First-principles data

A (001) film of ScAlN2 (about 8 Å thick ({100} on the underlying cubic axes), with Ga for the outermost Sc) was studied in HSE12, where its CBM depth below vacuum equals 3.41 eV. An isolated sheet of TiS2I2 [#2] (1L nanosheet) was studied in r2SCAN+D3(BJ), where its CBM depth below vacuum equals 5.05 eV.